First-principles data

According to r2SCAN+rVV10, Cd$_5$SeS$_4$ (space group R3m, No. 160) has a modulus of elasticity in shear of 16 GPa and a Young modulus of 43 GPa.
According to r2SCAN+rVV10, Cu5Se3 (space group P42212) has a mass density of 6.93 g cm⁻³, a ΔE vs. competing phases of 31 meV per atom, a cohesion energy of 3.74 eV atom⁻¹ and a N(E$_F$) of 0.60 per eV per atom.
According to r2SCAN+rVV10, Nd2Tb4O8(O2) (space group P2/m) has a V/N of 14 Å³ per atom.
At the r²SCAN level, YMn₂Fe₃ (space group P6mm) shows a largest atomic magnetic moment of 3.34 μ_B, a magnetic polarization J of 0.00 T, an absolute DOS spin polarization at E$_F$ of 0.00 % and a FM stabilisation energy against the most favourable competing order of -19 meV per magnetic atom.
At the r2SCAN+U+rVV10 level, LiCu$_2$AsO$_4$ (space group I$\bar{4}$2m, No. 121) shows a V/N of 11 Å³ per atom.
At the r2SCAN+rVV10 level, TaSb$_7$Se$_{13}$ (space group R3m, No. 160) shows a modulus of elasticity in shear of 10 GPa and a Young modulus of 25 GPa.
According to r²SCAN, Ac$_2$Ge$_3$ (space group I$\bar{4}$2d, No. 122) has a magnetic moment per atom of 0.0 μ_B/atom.
According to r²SCAN, Ba$_3$ScPtBi$_4$ (space group C2/m, No. 12) (no spin) has a V/N of 37 Å³ per atom.
According to HSE06+D3, As$_2$O$_3$ (space group Pnn2, No. 34) has a magnetic moment per atom of 0.0 μ_B/atom.
According to r²SCAN, BaZn4O5 (space group P1) has a magnetic moment per atom of 0.0 μ_B/atom.
According to r²SCAN, Fe2Pd2Pt (space group I4/mmm) has a magnetic moment per atom of 1.5 μ_B/atom.
According to r²SCAN, Ba2LuO5 (space group P-1) has a V/N of 17 Å³ per atom.
At the r²SCAN level, MgNb (space group C2/m, No. 12) (no spin) shows a formation energy from the elements of 0.0 eV atom⁻¹.
At the r²SCAN level, BaCu$_3$ (space group R$\bar{3}$m, No. 166) (no spin) shows a mass density of 6.00 g cm⁻³, a cohesion energy of 3.37 eV atom⁻¹ and a N(E$_F$) of 0.595 per eV per atom.
According to r2SCAN+rVV10, ZnBe$_4$Te$_5$ (space group P4$_2$/mmc, No. 131) has a mass density of 5.20 g cm⁻³, a ΔE vs. competing phases of 116 meV per atom and a cohesion energy of 3.34 eV atom⁻¹.
According to HSE06, La$_2$CeTh$_4$O$_{13}$ (space group P1, No. 1) has a calculated energy gap of 3.9 eV.
At the r2SCAN+D4 level, La$_2$PtBiSb (space group P$\bar{6}$m2, No. 187) shows a V/N of 30 Å³ per atom.
According to r²SCAN, the (0001) surface plane of Ni$_3$Pt$_4$ (space group R3, No. 146) has a surface energy of 1.7 J m⁻².
According to r²SCAN, ScF3 (space group P-31c) has a mass density of 3.03 g cm⁻³, a ΔE vs. competing phases of 13 meV per atom and a cohesion energy of 5.91 eV atom⁻¹. Experiment gives ScF3 (Pm-3m) a density of 2.5 g/cm³ and a cohesive energy of 5.86 eV per atom (heats of formation).
According to r²SCAN, Ni$_3$TlBiS$_2$ (space group R$\bar{3}$m, No. 166) has a magnetic moment per atom of 0.0 μ_B/atom.
At the HSE06 level, Ca$_5$Si$_6$O$_{17}$·6H$_2$O (space group Cm, No. 8) shows a calculated energy gap of 6.4 eV.
According to r²SCAN, GaZrO$_4$ (space group C2/m, No. 12) has a mass density of 5.03 g cm⁻³, a ΔE vs. competing phases of 110 meV per atom and a cohesion energy of 5.95 eV atom⁻¹.
According to r2SCAN+rVV10, IrSbTe$_4$ (space group P$\bar{3}$m1, No. 164) has a V/N of 28 Å³ per atom.
According to r²SCAN, Mg$_2$MnAl$_3$ (space group R$\bar{3}$m, No. 166) has a B$_0$ of 71 GPa.